* gaseous WCl4(thf), name: tetrachloro(tetrahydrofuran)tungsten: ωB97M-V//ωB97X-D3(BJ) (remark: not checked against measurements) electron affinity (adiabatic) 2.00 eV
* m-HfO2, W–S defect pair (WHf–SO), charge 0, spin 1, on the O site with 3 Hf at a mean 2.08 Å, about C1 symmetry, nucleus: W with 6 O at 2.07 to 2.18 Å and 1 S at 2.28 Å, part of the defect and with the most spin: hybrid DFT (HSE06) spin density integrated over the atom's Voronoi cell 1.481 electrons, s-projected spin magnetization within the atom's PAW sphere 0.074 electrons, p-projected spin magnetization within the atom's PAW sphere 0.006 electrons, Nd↑ − Nd↓ in the atom's PAW sphere 1.388 electrons
* one Br atom on suspended 1H-WSe2 monolayer with a closest-spaced top–bottom pair of Se vacancies: rev-vdW-DF2 on r²SCAN+rVV10 geometries (remark: barely checked against measurements) E(host) + E(free atom) − E(host + atom) at the lowest-energy site 2.59 eV, formation energy at the deepest site with ½ Br2 as reference -1.35 eV, change in adsorption energy from the pristine sheet to the deepest site, negative if more strongly bound -1.61 eV
* amorphous indium zinc oxide with an atomic In:Zn ratio of 1:5, Zn atom (bonded to 4 O; 3.37 Å from the defect) at an O vacancy holding one H (charge -1; as H on metal; the missing O was bonded to 2 In and 2 Zn; nearest metals Zn at 1.8 Å, Zn at 2.0 Å, In at 2.3 Å, In at 2.7 Å and Zn at 3.4 Å): LAK on r²SCAN geometries (remark: such values missed their lab check; a learned potential made the glass; it may ionize in a larger cell; metals trap two of the electrons, and in HSE06 such forms are almost never as stable as charge +1) ⁶⁷Zn quadrupole coupling C_Q (eQV_zz/h) 14.4 MHz